Computed values

[ωB97M-V//ωB97X-D3(BJ)] gaseous ReO(NH2), name: amidooxorhenium: lowest-energy spin multiplicity = 3